DFT results

Within r²SCAN, Cs2PbSe2O8 [No. 166] is found to have a theoretical Eg^dir of 4.646 eV.
ZrAlC2 [No. 123] was studied in PBEsol, where its Debye temperature ΘD from the average sound velocity equals 671.5 K.
Within HLE17, LiHfIrSn [No. 216] (remark: doubtful) is found to have an average electron effective mass of 0.61 m0.
Pt3In2Cu [No. 164] (keeping the Pt3Ag2Cu lattice) was studied in r²SCAN+SOC, where its DOS near EF (about ±0.2 eV) equals 0.508 states/eV per atom.
Hf2SnS6 [No. 164] (at p = 1.5 GPa) was studied in rVV10 (remark: without LO-TO splitting), where its highest Γ-point phonon frequency equals 346 cm^-1.
Within r²SCAN, WTiSiGe3 [Amm2] is found to have a mean atomic volume of 15.0 Å³/atom.
Ga4InAl2N7 [No. 160] was studied in r²SCAN, where its calculated density equals 6.809 g/cm3, its mean nearest-neighbour distance equals 2.098 Å, its cell length a equals 2.991 Å, its c-axis length equals 51.55 Å and its mean distance d_avg of the 6 nearest atoms from the Ga site equals 2.112 Å.
Within rev-vdW-DF2, Ni6AlAs [No. 123] is found to have a mean atomic volume of 11.2 Å³/atom.
Within PBEsol, LiFeZrSnO6 [No. 146] (remark: not the ground state; doubtful) is found to have an orientationally averaged effective hole mass (harmonic average) of 2.485 m0.
Ga5P3Se3 [Pmm2] was studied in r²SCAN, where its lowest zone-center optical phonon frequency (negative if imaginary) equals 48.85 cm^-1, its orientation-averaged phonon thermal conductivity at 300 K equals 12.47 W/m·K and its directionally averaged lattice thermal conductivity at 300 K without isotope scattering equals 13.13 W/m·K.
Cs2LiTlCl6 [Fm-3m] (+1% biaxial strain in the (001) plane) was studied in r²SCAN, where its static dielectric constant ε0 equals 18.3.
alpha-MoB ([110], [001] shear strain component = +2.25%) was studied in PBEsol, where its DOS near EF (about ±0.2 eV) equals 0.334 states/eV per atom, its E_strain equals 3.652 meV/atom and its shear stress equals 5.112 GPa.
MgIn2GeN4 [Pm] was studied in r²SCAN0, where its theoretical Eg^dir equals 2.317 eV.
MgCuGa [No. 107] was studied in PBEsol, where its bulk modulus equals 73 GPa.
Cd4Bi [No. 164] was studied in HSE06, where its theoretical electronic band gap equals 0.00 eV.
Within HSE06, MgAg2Al2 [No. 12] is found to have a bulk modulus of 76 GPa.